DFT results

rutile TiO2 with 1 Be for Ti and 1 interstitial Be in 8 formula units, lowest arrangement found, stress-free, space group P1, the ideal rutile cell's axes a ≤ b by DFT-LDA (remark: the same calculation in PBEsol on the r2SCAN+rVV10 structure missed its lab check; the rutile cell is partly reconstructed) => high-frequency dielectric constant along a 6.51, optical dielectric constant along the b axis 6.48, electronic (ion-clamped) permittivity along c 7.25